Calculated properties

r2SCAN run on iron aluminum silicide Fe₅AlSi₄ (No. 19), (010)-oriented surface finished: workfunction = 4.4 eV